First-principles data

1. ZrRh3Ge2 (P6_3/mmc): MACE-MPA-0 (machine-learned potential) Voigt–Reuss–Hill shear modulus 65.15 GPa, E_Hill 176.6 GPa, second-order elastic constant C11 303.0 GPa, second-order elastic constant C12 186.2 GPa, second-order elastic constant C13 146.9 GPa, second-order elastic constant C33 277.4 GPa
2. Zn3Se2Te (F222): PBEsol Voigt–Reuss–Hill shear modulus 26.44 GPa, E_Hill 69.10 GPa, Hill-averaged Poisson ratio 0.307, longitudinal acoustic velocity (polycrystalline average) 4.149 km s⁻¹, polycrystalline transverse sound velocity 2.190 km s⁻¹, ΘD (elastic) 252.1 K
3. ordered Ta1.5Nb0.5Ru3 (Amm2): MACE-MPA-0 (machine-learned potential) Voigt–Reuss–Hill shear modulus 54.86 GPa, E_Hill 150.9 GPa, largest normal-mode wavenumber at the simulation cell's Brillouin-zone center 226.0 cm^-1, alloy formation enthalpy from the I4/mmm parent compounds Ta2Ru3 and Nb2Ru3 -5.442 meV/atom, Hill-averaged Poisson ratio 0.376, longitudinal acoustic velocity (polycrystalline average) 4.601 km s⁻¹
4. Y2VAsO8 (I-4): PBEsol Voigt–Reuss–Hill shear modulus 66.08 GPa, E_Hill 173.7 GPa, largest normal-mode wavenumber at the simulation cell's Brillouin-zone center 814.6 cm^-1, alloy formation enthalpy from the I41/a parent compounds YVO4 and YAsO4 -1.687 meV/atom, Hill-averaged Poisson ratio 0.314, longitudinal acoustic velocity (polycrystalline average) 6.879 km s⁻¹
5. Ca8PdAu5Zn2 (Fmm2): MACE-MPA-0 (machine-learned potential) Voigt–Reuss–Hill shear modulus 18.93 GPa, E_Hill 49.25 GPa, largest normal-mode wavenumber at the simulation cell's Brillouin-zone center 166.3 cm^-1, alloy formation enthalpy from the Pmm2 parent compounds Ca4Au3Zn and Ca4Pd3Zn -0.826 meV/atom, Hill-averaged Poisson ratio 0.301, longitudinal acoustic velocity (polycrystalline average) 3.268 km s⁻¹
6. MnCoPt2Ni2 (P2/m): SevenNet-0 (machine-learned potential) Voigt–Reuss–Hill shear modulus 59.33 GPa, E_Hill 156.5 GPa, Hill-averaged Poisson ratio 0.319, longitudinal acoustic velocity (polycrystalline average) 4.051 km s⁻¹, polycrystalline transverse sound velocity 2.088 km s⁻¹, ΘD (elastic) 298.8 K
7. BaRhAg2In4 (R-3m): PET-OMat-S (machine-learned potential) Voigt–Reuss–Hill shear modulus 18.03 GPa, E_Hill 48.40 GPa, second-order elastic constant C11 95.22 GPa, second-order elastic constant C12 48.39 GPa, second-order elastic constant C13 33.75 GPa, second-order elastic constant C33 58.32 GPa
8. ZrIrAs (Imm2): SevenNet-l3i5 (machine-learned potential) Voigt–Reuss–Hill shear modulus 32.41 GPa, E_Hill 91.08 GPa, Hill-averaged Poisson ratio 0.405, longitudinal acoustic velocity (polycrystalline average) 4.269 km s⁻¹, polycrystalline transverse sound velocity 1.706 km s⁻¹, ΘD (elastic) 220.3 K